Calculated properties

| crystal | symmetry | case | theory | remark | result |
|---|---|---|---|---|---|
| H4 Na2 Pt1 | I4/mmm, tetragonal | -1.5% biaxial strain in the (100) plane | DFT-PBEsol | - | energy relative to the unstrained cell 1.266 meV/atom; mean in-plane stress, positive in tension -0.910 GPa |
| B3 Ni4 | Pnma, orthorhombic | +0.8% biaxial strain in the (010) plane | PET-OMAD-S (machine-learned potential) | - | energy relative to the unstrained cell 0.969 meV/atom; mean in-plane stress, positive in tension 2.232 GPa |
| Al2 C2 Cr3 Ti1 | P3m1, trigonal | +3.38% shear strain between [1-100] and [11-20] | PET-OMAD-S (machine-learned potential) | - | energy relative to the unstrained cell 4.325 meV/atom; shear stress 3.668 GPa |
| Al1 Ga1 N3 Y1 | Cm, monoclinic | -1.5% uniaxial strain along [001] | PET-MAD-S 1.6+D3(BJ) (machine-learned potential) | - | energy relative to the unstrained cell 1.747 meV/atom; uniaxial stress, positive in tension -2.985 GPa |
| Mn1 O6 Sr2 Ti1 | P4/mmm, tetragonal | +2% uniaxial strain along [100] | PET-OMat-S (machine-learned potential) | not the ground state | energy relative to the unstrained cell 3.191 meV/atom; uniaxial stress, positive in tension 4.144 GPa |
| InGaN2 | Pmn21 | +1% uniaxial strain along [010] | DFT-PBE | - | energy relative to the unstrained cell 0.844 meV/atom; uniaxial stress, positive in tension 2.065 GPa |
| ordered Hg0.5Zn0.5S | P3m1, trigonal | +1.6% biaxial strain in the (0001) plane, other dimensions held | Stillinger-Weber (force field) | - | energy relative to the unstrained cell 6.859 meV/atom; mean in-plane stress, positive in tension 2.989 GPa |
| Br3 Cl3 Cs3 K1 Rb2 | Cmm2, orthorhombic | +3.6% biaxial strain in the (010) plane | DFT-PBE | - | energy relative to the unstrained cell 5.920 meV/atom; mean in-plane stress, positive in tension 0.701 GPa |
| O5 Sn1 W1 | Pmc2_1, orthorhombic | +2% uniaxial strain along [001] | MACE-MPA-0 (machine-learned potential) | - | energy relative to the unstrained cell 0.768 meV/atom; uniaxial stress, positive in tension 0.750 GPa |
| In3AlO6 | R3 | +1.2% biaxial strain in the (0001) plane | DFT-PBE | - | energy relative to the unstrained cell 3.496 meV/atom; mean in-plane stress, positive in tension 4.099 GPa |
| ordered Ge2.5Si0.5N4 | R-3m, rhombohedral | -3.6% uniaxial strain along [1-100] | PET-OMAD-S+D3(BJ) (machine-learned potential) | - | energy relative to the unstrained cell 18.47 meV/atom; uniaxial stress, positive in tension -17.36 GPa |
| C1 Fe4 Sn1 Ti2 | P4/mmm, tetragonal | -3.6% biaxial strain in the (100) plane | DFT-PBE | doubtful: it includes the strain energy of another functional's geometry | energy relative to the unstrained cell 85.14 meV/atom |